compound; space group; method; mean distance from Hf to its 16 nearest neighbours [Å]
Co4HfZrGe4; Cmmm; r2SCAN; 3.032